First-principles data

Q: What does HSE06 hybrid DFT give for CeCu2Si2 [I4/mmm] (remark: in its own antiferromagnetic order)?
A: The magnetization M is 0.00 μ_B/atom.

In the lab, InI (Cmcm) shows a static permittivity of 26 (orthorhombic, 298 K).
Q: What does HSE06+D3 give for InI [No. 63]?
A: The ε(0) is 36.1.

Task: estimate the BEEF-vdW, with its ensemble's spread result for Ru2VGe [Fm-3m].
Answer: enthalpy of formation -0.35 eV/atom

Task: estimate the r²SCAN+rVV10 result for α-KYbW2O8 (remark: the highest polar mode's).
Answer: zone-center transverse-optic mode frequency ω_TO 929 cm^-1